Within LDA+U, a two-dimensional crystal of VCrO2Cl2 [Pmm2] (3 ML) is found to have a calculated energy band gap of 0.80 eV.
ScGaAl2N4(010) [Cm] (8.1 Å thick layer) was studied in GGA-PBE, where its calculated energy band gap equals 2.17 eV.
Si(001) (hydrogen-terminated film, 6.8 Å thick) was studied in HSE06@PBE, where its electron affinity (EA) equals 3.32 eV.
Within r²SCAN, B20 PtAl(001) (4.9 Å thick layer) (remark: doubtful: it includes the strain energy of another functional's geometry) is found to have a surface energy per unit area of 1.54 J/m2.
MgCd3HgTe5(100) [Imm2] (7.0 Å thick layer) was studied in DFT-LDA (remark: doubtful: it includes the strain energy of another functional's geometry), where its surface energy per unit area equals 0.41 J/m2.
Within GGA-PBEsol, neutral antisite bismuth on the antimony sublattice (Bi(Sb)) (site 3 of 3) in BiSb3Te6 [Cm] (supercell size: 30 atoms) is found to have a mean outward displacement of first-shell atoms from the defect site of 0.051 Å and a largest host-atom relaxation distance of 0.069 Å.
Within r2SCAN+D3(BJ), a sheet of Ca2CuO2Br2 [I4/mmm] (3 layers) is found to have a cleaving energy of 0.33 J/m2.
Within GGA-PBEsol, MoO3 [P6/mmm] is found to have a ΔH_f of -1.90 eV/atom. In the lab, MoO3 (orthorhombic, Pnma) shows a formation enthalpy of -745.17 kJ/mol (298.15 K, combustion calorimetry).
The (111) surface of LuIn3 [Pm-3m] (10.4 Å film) was studied in r²SCAN (remark: doubtful), where its N(E) within ~0.2 eV of E_F equals 0.431 states/eV per atom.
Sb substituting for Ge in a sheet of GeSc2Te4 (1 in 4) was studied in DFT-LDA (remark: doubtful: the moment doesn't fit the electron count, so bands are partly filled on this k-mesh), where its net spin magnetization integrated over the cell equals 0.507 Bohr magnetons and its maximum local spin moment equals 0.127 Bohr magnetons.
ThCr2Si2-type BaFe2As2(100) (7.9 Å thick layer) was studied in GGA-PBE (remark: doubtful), where its average distance from each atom to its closest neighbor equals 2.492 Å, its slab thickness between the outermost nuclei equals 5.696 Å and its shortest nearest-neighbor distance equals 2.249 Å.
YNi2Pt3 [Cmmm] was studied in GGA-PBE, where its N(E) within ~0.4 eV of E_F equals 0.929 states/eV per atom and its maximum local spin moment equals 0.000 Bohr magnetons.
Ni3Cu(100) [I4/mmm] (5.3 Å thick layer) was studied in GGA-PBE, where its total magnetic moment per atom equals 0.48 μB per atom.
Within HSE, a two-dimensional crystal of BiSbTe2Se is found to have an ionization potential (IP) of 5.71 eV.
A lead-on-copper substitution (Pb(Cu)) in chalcopyrite CuInS2 [I-42d] (substituted fraction x = 1/8) was studied in GGA-PBEsol, where its a-axis lattice constant equals 5.575 Å, its lattice constant c equals 11.25 Å, its mean distance between the dopant and its 4 nearest neighbours equals 2.777 Å and its atomic volume change ΔΩ/Ω_0 equals 5.243 %.
Sb2SeSTe [P2/m] was studied in DFT-LDA, where its V/N equals 26.4 Å^3/atom.